{"compound": "CN₂Ta₂Zr", "space_group": "Pm", "system": "fixed Ta₂NbCN₂ cell", "method": "DFT-LDA", "theoretical band gap [eV]": 0.0}
{"compound": "NbTi2VSi4", "space_group": "Pmmm", "method": "GGA-PBE", "theoretical band gap [eV]": 0.0}
{"compound": "Sc2InGaO6", "space_group": "P-6m2", "system": "at 6 GPa", "method": "r²SCAN+rVV10", "theoretical band gap [eV]": 3.2}
{"compound": "O₈Ti₃Zr", "space_group": "P4̄m2", "system": "-1.2% equibiaxial strain in (110)", "method": "GW (G₀W₀@PBEsol)", "theoretical band gap [eV]": 3.7}
{"compound": "PdSr", "space_group": "Cmcm", "method": "r²SCAN", "theoretical band gap [eV]": 0.0}
{"compound": "MgO₆Sr₂Te", "space_group": "P4/mmm", "system": "external pressure of 4 GPa", "method": "r²SCAN", "theoretical band gap [eV]": 0.0}
{"compound": "GeN₄Si₂", "space_group": "P2₁/m", "system": "+2.4% [001] uniaxial strain, lateral dimensions fixed", "method": "GGA-PBE", "theoretical band gap [eV]": 3.2}
{"compound": "LuScSi2O7", "space_group": "C2", "system": "at 2 GPa", "method": "HSE", "remark": "doubtful: the k-points may have missed a band edge, or a crossing of bands", "theoretical band gap [eV]": 6.7}
{"compound": "Co₂IrRuSi₈", "space_group": "Pmmm", "method": "optB86b-vdW", "theoretical band gap [eV]": 0.0}
{"compound": "layered CoLiO₂", "system": "+4.5% [0001] uniaxial strain, lateral dimensions fixed", "method": "r²SCANh", "theoretical band gap [eV]": 3.3}
{"compound": "S₄Se₂Sn₂Ti", "space_group": "P3m1", "system": "+2.25% [11̄00]/[0001] shear strain", "method": "HSE03", "theoretical band gap [eV]": 0.7}
{"compound": "GeSiW", "space_group": "Cm", "system": "+2.4% [100] uniaxial strain, lateral dimensions fixed", "method": "GGA-PBE", "theoretical band gap [eV]": 0.0}
{"compound": "InY2AlN4", "space_group": "P-4m2", "system": "+0.5% uniaxial strain along [100]", "method": "HSE06@PBE", "theoretical band gap [eV]": 1.2}
{"compound": "GeS₈Sb₄Sn", "space_group": "R3̄m", "method": "r²SCAN", "theoretical band gap [eV]": 0.5}
{"compound": "SiGe", "space_group": "R3m", "system": "+0.5% biaxial strain in the (11-20) plane", "method": "GGA-PBEsol", "theoretical band gap [eV]": 0.3, "experiment": "Si0.5Ge0.5 (alloy, amorphous): optical gap = 1.43 eV (film, hydrogenated a-Si,Ge:H, about 50 at.% Ge, magnetron sputtered, Tauc plot)"}
{"compound": "BeO", "space_group": "P42/mnm", "method": "GW (G₀W₀@PBE)", "theoretical band gap [eV]": 10.0, "experiment": "BeO (P63mc): band gap = 10.5 eV (300 K, average over anisotropy)"}